Simulation summary

r²SCAN+rVV10 gives CdKSbCl6 [#149] an average QTAIM atomic volume of K of 21.7 Å3, an average QTAIM atomic volume of Cd of 15.8 Å3, an average QTAIM atomic volume of Sb of 18.7 Å3 and an average QTAIM atomic volume of Cl of 34.2 Å3.